First-principles data

DFT-r2SCAN gives TiSnO4 in Cm an index of refraction (polarization at polar angle 46° from z, azimuth 180° from x) of 2.163, a n (E ∥ b) of 2.251 and an index of refraction (polarization at polar angle 44° from z, azimuth 0° from x) of 2.376.

DFT-r2SCAN predicts that InGeNbO6 in P42nm, #102 has a refractive index for light polarized perpendicular to the c axis of 2.172 and a refractive index for polarisation parallel to the c-axis of 2.261.

DFT-r2SCAN gives In2Au2Se3S in C2, #5 an index of refraction (polarization at polar angle 80° from z, azimuth 180° from x) of 2.781, a n (E ∥ b) of 2.809 and an index of refraction (polarization at polar angle 10° from z, azimuth 0° from x) of 2.876.

DFT-r2SCAN gives high quartz (SiO2) a refractive index for light polarized perpendicular to the c axis of 1.506 and a refractive index for polarisation parallel to the c-axis of 1.512. Measurements on it find a refractive index of 1.5329 (β-quartz, at 589 nm, in the basal plane) and a refractive index of 1.54 (high-temperature quartz, at 589 nm, along c, high-temperature form).

DFT-r2SCAN predicts that C24H20BCs in I-42m, #121 has a refractive index for light polarized perpendicular to the c axis of 1.645 and a refractive index for polarisation parallel to the c-axis of 1.628.

r2SCAN and r2SCAN+rVV10 predicts that ordered MgTe0.5S0.5 in I-42d, #122 has a refractive index for light polarized perpendicular to the c axis of 2.124 and a refractive index for polarisation parallel to the c-axis of 2.130.

DFT-r2SCAN predicts that BiVO4 in C2 has a n (E ∥ b) of 2.006, an index of refraction (polarization at polar angle 43° from z, azimuth 180° from x) of 2.072 and an index of refraction (polarization at polar angle 47° from z, azimuth 0° from x) of 2.293. As measured, BiVO4 (phase not stated) has a refractive index of 2.45 (at 670 nm, mean index).

DFT-r2SCAN gives Sn2Zn2AsP3 in C2, #5 an index of refraction (polarization at polar angle 12° from z, azimuth 0° from x) of 3.322, a n (E ∥ b) of 3.341 and an index of refraction (polarization at polar angle 78° from z, azimuth 180° from x) of 3.367.

DFT-r2SCAN predicts that PdSi3P4 in I-42m, #121 has a refractive index for light polarized perpendicular to the c axis of 3.994 and a refractive index for polarisation parallel to the c-axis of 4.184.

DFT-r2SCAN predicts that ordered Cd0.5Zn0.5S in Cm, #8 has a n (E ∥ b) of 2.337, an index of refraction (polarization at polar angle 86° from z, azimuth 0° from x) of 2.342 and an index of refraction (polarization at polar angle 4° from z, azimuth 180° from x) of 2.358.

r2SCAN and r2SCAN+rVV10 gives BiBa4SbO in I4mm, #107 a refractive index for light polarized perpendicular to the c axis of 2.923 and a refractive index for polarisation parallel to the c-axis of 2.829.

DFT-r2SCAN predicts that SnMgSr2O5 in Cmc21, #36 has a refractive index na (E ∥ a) of 1.947, a n (E ∥ b) of 1.919 and a refractive index for polarisation parallel to the c-axis of 1.844.